Calculated properties

| Crystal | Space group | Functional | Average volume per atom [A^3/atom] |
|---|---|---|---|
| SnPb5O8 | P42212 | r2SCAN | 18.2 |